Simulation summary

Task: estimate the r2SCAN meta-GGA result for HfTi4Mn5 [P4/mmm].
Answer: theoretical E_gap 0.00 eV